According to LAK, a neutral missing In atom (next to 1 P and 3 Sb) in In4PSb3 (Pmm2) (32-atom cell, from the pure elements) (remark: doubtful: it includes the strain energy of another functional's geometry) has an E_f of 2.53 eV.
At the SevenNet-l3i5 (machine-learned potential) level, a neutral missing Si atom (4-fold site) in RuPdSi4 (R-3m) (24-atom cell, from the pure elements) shows an E_f of 0.81 eV.
At the PBEsol level, a neutral Ga vacancy (site 3 of 3) in InGa3Al2N6 (P3m1) (36-atom cell, from the pure elements) (remark: doubtful) shows an E_f of 7.32 eV.
According to r2SCAN, a neutral missing S atom (site 1 of 3) in a sheet of Hf2S3Se (36-atom cell, from the pure elements) has an E_f of 4.16 eV.